First-principles data

## ScMg2CSb [P4/mmm]
LAK results
volume: 17.9 Å³/atom

## thorium platinum germanide (Th2PtGe2) [P63/mmc]
r²SCAN results
volume: 24.6 Å³/atom

## barium calcium antimonide (Ba2CaSb2) [P-3m1]
r2SCAN+rVV10 results
volume: 40.6 Å³/atom

## strontium beryllium arsenide (SrBe2As2) [P-3m1]
r²SCAN results
volume: 19.1 Å³/atom

## sodium lithium hydride (NaLi2H3) [P-3m1]
r²SCAN results
volume: 9.9 Å³/atom

## intermetallic Li2Zn5 [P6/mmm]
r2SCAN+rVV10 results
volume: 15.1 Å³/atom

## RbSnIBr2 [P4/mbm]
r2SCAN+rVV10 results
volume: 38.7 Å³/atom

## intermetallic Mg2IrPt2Zn [P3m1]
r²SCAN results
volume: 14.6 Å³/atom